First-principles data

NaIn₅I₆ (C2/m, No. 12); r2SCAN+rVV10; volume: 39 Å^3/atom
Rb₂LiCdBr₅ (Cmc2₁, No. 36); r2SCAN+rVV10; volume: 31 Å^3/atom
TlYP₂Se₆ (P2₁, No. 4); r2SCAN+rVV10; volume: 26 Å^3/atom
Cs2Cu2IrO6 (R-3m); r2SCAN meta-GGA; volume: 16 Å^3/atom
RbKVSe₂S (C2/m, No. 12); r2SCAN+rVV10; volume: 30 Å^3/atom
Sr₃PdSn₃ (C2/m, No. 12); r2SCAN meta-GGA; volume: 31 Å^3/atom
Na3TiV2Te6 (C2/m); r2SCAN+rVV10; volume: 26 Å^3/atom
Hf₄Ni₂Ga₅ (P2/m, No. 10); r2SCAN meta-GGA; volume: 17 Å^3/atom
Mg₁₆RhAl₁₂ (R3m, No. 160); r2SCAN meta-GGA; volume: 19 Å^3/atom
YNiCuIn (F-43m, No. 216); r2SCAN meta-GGA; volume: 17 Å^3/atom
MgTaRuRh (F-43m); r2SCAN meta-GGA; volume: 15 Å^3/atom
ZrPd2Au2 (C2/m); r2SCAN meta-GGA; volume: 17 Å^3/atom
Ba₂MgRuO₆ (Fm-3m, No. 225); r2SCAN meta-GGA; volume: 13 Å^3/atom
SrAgAu (Pnma, No. 62); r2SCAN meta-GGA; volume: 25 Å^3/atom
BeMnSe2 (I-42d); r2SCAN meta-GGA; volume: 21 Å^3/atom
CuMg₂Ta₂O₈ (C2/c, No. 15); r2SCAN+U; volume: 11 Å^3/atom
Rh2PdGe2 (P4/mbm); r2SCAN meta-GGA; volume: 14 Å^3/atom
Ca₂Ag₂In (Immm, No. 71); r2SCAN meta-GGA; volume: 25 Å^3/atom
Zr₂NiPt (Amm2, No. 38); r2SCAN meta-GGA; volume: 18 Å^3/atom
NbRuTe (R-3m); r2SCAN+rVV10; volume: 23 Å^3/atom
FrIn₅S₈ (C2/m, No. 12); r2SCAN meta-GGA; volume: 25 Å^3/atom
Na₃Zn₂RhO₆ (C2/m, No. 12); r2SCAN meta-GGA; volume: 11 Å^3/atom
Fe(NH₃)₂PO₄ (Pnma, No. 62); r2SCAN+U; volume: 9 Å^3/atom
C₈H₁₂Cl₆CuN₄S₂ (P-1, No. 2); r2SCAN+rVV10; volume: 13 Å^3/atom
Sc₆Pd₇Al₁₆ (Fm-3m, No. 225); r2SCAN meta-GGA; volume: 16 Å^3/atom
BaSr₂In₃ (P4/mmm, No. 123); r2SCAN meta-GGA; volume: 35 Å^3/atom
Na3CuO2 (Ibam); r2SCAN meta-GGA; volume: 13 Å^3/atom
Rh₂FeSb (I4/mmm, No. 139); r2SCAN meta-GGA; volume: 15 Å^3/atom
Li₂PaWO₆ (P-1, No. 2); r2SCAN meta-GGA; volume: 12 Å^3/atom
Cs₃PdO₂ (Pnnm, No. 58); r2SCAN+rVV10; volume: 28 Å^3/atom
Y3Rh5B2 (P4/mbm); r2SCAN meta-GGA; volume: 16 Å^3/atom
Cd₄Be₃Si₃O₁₂Te (P-43n, No. 218); r2SCAN meta-GGA; volume: 14 Å^3/atom